[LAK] Ca2CrO4 (space group I4/mmm): theoretical band gap = 0.00 eV
[DFT-r2SCAN] Cd7BeS6Se2 (space group P3m1), -2% biaxial strain in the (11-20) plane: CBM effective mass = 0.17 m0